First-principles data

DFT-HSE06 predicts that a V_N–F pair near the Si3N4/GaN heterointerface on the polar faces (1.4 Å into the amorphous Si3N4 from interface 2, the N face, (000-1), of GaN against Si3N4) (remark: one site in one model; not checked against measurements) has a passivation reaction energy Er (products minus reactants) using F2 molecules as the reference, with the Fermi level halfway between the GaN band edges of -3.79 eV and a passivation reaction energy (negative if exothermic) from HF, releasing 1/2 H2, Fermi level at mid-gap of GaN of -0.89 eV.

DFT-r2SCAN gives O diffusion along the coincidence interface of Rh(111) with N-terminated wurtzite AlN(000-1) (matched at 4:3 surface cells, rotated by 30°, AlN strained by -0.1% and -0.1%) (remark: this method missed its lab check; an idealized interface) an energy penalty for substitutional occupancy by O relative to its most stable state there of 0.00 eV.

HSE06 on r2SCAN geometries predicts that an O atom (bonded to 3 Ga; 3.90 Å from the defect) at interstitial H (charge +1; as a hydroxyl; nearest metals Ga at 2.4 Å, Ga at 2.5 Å, Ga at 2.5 Å, Zn at 3.0 Å and Ga at 3.1 Å) in amorphous Ga-Zn oxide (Ga:Zn = 5:1) (remark: such values missed their lab check; a learned potential made the glass) has a C_Q(¹⁷O) of 6.30 MHz.

transition-state theory on r2SCAN+rVV10 with PBEsol's prefactor predicts that a single Au adatom at a close-packed step on vicinal V(110) (remark: this method missed its lab check on barriers) has a step-edge diffusion hop rate per path along the lower side of the step at 25 °C of 1.7e+07 s⁻¹, a step-edge diffusion hop rate per path along the lower side of the step at 100 °C of 1.6e+08 s⁻¹, a step-edge diffusion hop rate per path along the lower side of the step at 250 °C of 2.2e+09 s⁻¹ and a step-edge diffusion hop rate per path along the lower side of the step at 400 °C of 9.3e+09 s⁻¹.

LAK on r2SCAN geometries gives an H atom (neighbours Ga at 1.56 Å (which has 3 O), Zn at 1.96 Å (4 O), Zn at 2.07 Å (5 O); nearest O at 2.53 and 2.56 Å) at an O vacancy holding two H (charge +2; as one H on metal and a hydroxyl; the missing O was bonded to 2 Ga and 2 Zn; nearest metals Zn at 1.5 Å, Ga at 1.9 Å, Zn at 2.2 Å, Ga at 2.3 Å and Ga at 3.3 Å) in amorphous oxide with a metal composition of In:Ga:Zn = 1:3:2 (remark: such values missed their lab check, which had only other elements; a learned potential made the glass) a nuclear quadrupole coupling constant C_Q of ²H of 0.084 MHz and an EFG asymmetry parameter η of 0.29.

DFT-HSE06 gives interstitially incorporated C close to where the SiO2 film meets the 4H-SiC(11-20) substrate (4.6 Å into the amorphous SiO2 from interface 2, bonded to 1 O + 1 Si at charge +2, bonded to 1 O + 2 Si at charge -2) (remark: one site in one model) a spin-only total magnetic moment of the supercell, charge state +1 of 1 μB, a nearest-neighbor distance of the C atom, to O, charge state +1 of 1.166 Å, a partial charge of the carbon atom from intrinsic atomic orbitals, charge state +1 of -0.04 e and a maximum Hirshfeld spin moment on a single atom (O), charge state +1 of 0.40 μB.

r2SCAN with HSE06 band edges + a polaron self-interaction correction predicts that Ba on Al's site in InAl3P4 (P-43m) (an ordered alloy, in the growth that favours it most, with chemical potentials relative to the elements of -2.41 eV for Ba and -1.19 eV for Al) (remark: not converged with the cell's size; not checked against measurements) has an E_f(q = 0, EF = E_VBM) of 3.46 eV.

PBE0-D3(BJ) on r2SCAN+rVV10 geometries predicts that the reaction Si-CH3 + CH3OH → Si-OCH3 + CH4 of one molecule with one Si-CH3 bond in a-SiC:H with 42 at.% H (modeled as Si40C44H60) (at one 1.89 Å bond picked as typical, with the attacked Si bonded to 4 C, and the leaving C to 3 H and 1 Si at angles of 111°, 111° and 112° to the bond) (remark: not checked against measurements; the glass is a bond-switching model) has a pre-reaction complex (PRC) formation energy from the free gas molecule and the empty glass host of 0.44 eV.

rev-vdW-DF2 gives adsorbed atomic I on Si-terminated, (112)-oriented tetragonal WSi2 predosed with Br to a coverage of 6.4 × 10¹⁴ atoms/cm² (1.24 nm² cell) (remark: the surface itself rearranges; the layer rearranges into a higher form than its reference, and a lower one may exist; the layer has a lower arrangement that the search missed) a minimum adsorbate–surface I–Si distance of 2.46 Å.

binary-encounter-Bethe (BEB) theory on G0W0 levels//ωB97X-D3(BJ) predicts that gaseous Pd(allyl)H (name: (allyl)hydridopalladium) (remark: not checked against measurements) has a total electron-impact ionization cross section at 70 eV of 15.5 Å², a total electron-impact ionization cross section at 100 eV of 15.1 Å², a total electron-impact ionization cross section at 200 eV of 12.1 Å², a total electron-impact ionization cross section at 500 eV of 7.24 Å² and a total electron-impact ionization cross section at 1000 eV of 4.42 Å².

BEEF-vdW on rescaled rev-vdW-DF2 geometries predicts that subsurface interstitial F under the Si/Ti-terminated C54-TiSi2(131) surface (axes a < b < c, the most weakly bound atom of an adsorbed layer of 9.5 F atoms/nm² (7 per cell), with the others left on the surface, most stable site 2.15 to 4.3 Å deep) (remark: the same calculation in rev-vdW-DF2 missed its lab check on pure metals; metastable, as a structure with a displaced host atom lies lower; reference state: metastable, as a structure with a displaced host atom lies lower) has an energy with respect to surface-adsorbed F of 3.50 eV.

rev-vdW-DF2 predicts that an ordered monolayer of the alkyne C8H6 (R-C≡CH → RCC* + ½ H2, R = phenyl) on bare Al(111) substrate (3.63 molecules per nm², 1 per cell) (remark: this kind of calculation missed its lab check; such changes were mostly too negative; a thicker slab binds a little more weakly) has a work-function modification Δϕ due to the coating of -1.01 eV.

LAK on r2SCAN geometries predicts that an O atom (bonded to 2 In, 1 Ga and 1 Zn; 3.09 Å from the defect) at an O vacancy (charge 0; the missing O was bonded to 1 In, 2 Ga and 1 Zn; nearest metals Ga at 1.5 Å, Zn at 1.8 Å, In at 2.3 Å, Ga at 2.8 Å and Zn at 3.1 Å) in amorphous oxide with a metal composition of In:Ga:Zn = 1:4:1 (remark: such values missed their lab check; a learned potential made the glass) has a C_Q(¹⁷O) of 0.98 MHz.

DFT-r2SCAN gives an O atom (neighbours Ga at 1.81 Å (which has 4 O), Ga at 2.03 Å (6 O), Ga at 2.05 Å (5 O), Ga at 2.19 Å (5 O); 2.34 Å from the defect) at an O vacancy (charge +2; the missing O was bonded to 3 Ga; nearest metals Ga at 2.1 Å, Ga at 2.5 Å, Ga at 2.8 Å, Ga at 3.1 Å and Ga at 3.2 Å) in amorphous In-Ga mixed oxide with a molar In-to-Ga ratio of 1:5 (remark: not checked against measurements; a learned potential made the glass; without the cell's charged background, about 0.2 eV higher per unit of positive charge; with the core hole its sign may differ) an O 1s binding energy shift without final-state effects, relative to the O average in the defect-free film of 0.44 eV and an initial-state ΔBE(O 1s) vs. the same atom without the defect of 0.44 eV.

DFT-PBEsol gives the band of the symmetric Mo-Si stretch of SiH bonded to four Mo (one mode per cell) at the reacting site after the step SiH3* → SiH2* + H* (earlier: SiH4 dissociates at its bond to H) on bare Mo(110) (1.1 nm² cell) (remark: not checked against measurements; the product may have lower forms) an infrared intensity per cell for polarization perpendicular to the surface of 1.4 km/mol.

PBEsol on r2SCAN geometries gives Zn on Ir's site in amorphous Ir45Ta55 (mean over sites) (remark: not checked against measurements; a learned potential made the glass; only 2 sites gave a value) a substitutional formation energy referenced to bulk Zn and bulk Ir of 0.78 eV.

DFT-HSE06 gives the S–P complex (S_O–P_Si) in low quartz (silica) (charge 0, spin 1/2, about C1 symmetry, nucleus: O with 1 P at 1.59 Å and 1 Si at 1.64 Å, 1.59 Å from the atom with the most spin) (remark: this charge is never the stable one) a PAW-sphere p spin population of the atom of 0.007 electrons.

DFT-r2SCAN predicts that the C–C complex (C_As–C_As) in cubic boron arsenide (F-43m) (charge 0, Cs symmetry, local vibrational mode: the 11th highest of 12 found about its light atoms, in a phonon gap) (remark: its lab check passed, but had no case like this; the structure may be metastable in r2SCAN; a nearby empty level may soften the modes too much; further local modes may be missing) has a ¹²C→¹³C isotope shift of the harmonic frequency with both defect C atoms substituted of -5.4 cm^-1.

rev-vdW-DF2 predicts that the band of the N-H stretch of hydrogen-bonded NH bonded to two Si (the higher in wavenumber of 2 such; one mode per cell) at the reacting site after the step N-H* + SiHCl3 → N-SiHCl2* + HCl on β-Si3N4(0001) with surface densities of 6.0 nm⁻² for NH2 and 6.0 nm⁻² for NH (1.5 nm² cell) (remark: the product may have lower forms) has an average bond length for the stretching mode of 1.037 Å.

HSE06 on r2SCAN geometries predicts that a Ga atom (bonded to 3 O and 1 H; to 4 O without the defect; 1.73 Å from the defect) at an O vacancy holding one H (charge -1; as H on metal; the missing O was bonded to 2 Ga and 1 Zn; nearest metals Ga at 1.8 Å, Ga at 1.9 Å, Ga at 3.1 Å, Ga at 3.1 Å and Zn at 3.3 Å) in amorphous Ga-Zn mixed oxide with a molar Ga-to-Zn ratio of 2:1 (remark: such values missed their lab check; a learned potential made the glass; metals trap two of the electrons) has a C_Q (e²qQ/h) of ⁷¹Ga of -24.4 MHz.

HISS gives an O vacancy close to the SiO2/Si0.5Ge0.5(001) interface, with unstrained Si0.5Ge0.5 (3.1 Å into the amorphous SiO2 from interface 1, at a site bonded to 2 Si, Fermi level at the VBM of Si0.5Ge0.5, against O2 molecules) (remark: one site in one model; not checked against measurements) a defect formation energy E_f for q = +1 of 8.55 eV and a defect formation energy E_f for q = 0 of 6.03 eV.

r2SCAN molecular dynamics gives one impact of a neutral 25 eV Ar atom on HfO2(-111) (monoclinic, fluorinated, 18.3 F/nm²) (incident along the normal, on a line that passes 1.88 Å from F 1.8 Å above the top and 1.18 Å from F 1.2 Å above the top, slab at 0 K, depths below the host's highest atom, negative above it) (remark: one trajectory, not a mean) a projectile depth at 37.9 fs of -1.18 Å, a projectile depth at 71.5 fs of -0.80 Å, a projectile depth at 130.7 fs of -1.92 Å, a projectile depth at 157.1 fs of -2.49 Å, a projectile depth at 184.1 fs of -3.07 Å and a projectile depth at 237.9 fs of -4.26 Å.

r2SCAN-D4//ωB97X-D3(BJ) predicts that the reactant complex of the gas-phase ligand exchange Co(tmeda)Cl2 + Al(C2H5)3 → Co(tmeda)(C2H5)Cl + Al(C2H5)2Cl (quartet; tmeda: tetramethylethylenediamine) (remark: not checked against measurements) has an enthalpy relative to the separated reactants at 298 K of -79.1 kJ/mol.

DFT-r2SCAN gives AlSb (F-43m) at 6.25% Si occupancy of the Al site (1.1×10²¹ Si atoms per cm³) (periodic array of neutral dopants, at the undoped r2SCAN+rVV10 lattice, no spin-orbit coupling) (remark: not checked against measurements; its carriers are neither clearly free nor bound) a conduction band energy at the L point with respect to the CBM in the pristine host of 0.229 eV and a CBM-referenced Gamma-valley energy of the dopant-free host of 0.626 eV.